Computed values

## gaseous CoH(PF3)4, 10 Pa in 100 Pa N2
unimolecular rate theory on PBE0-D3(BJ) results
remark: the same calculation in ωB97M-V missed its lab check on main-group rates
log10 of the upper limit to the total single-step unimolecular decomposition rate in s⁻¹ at 200 °C: -1.5
log10 of the upper limit to the total single-step unimolecular decomposition rate in s⁻¹ at 300 °C: 2.3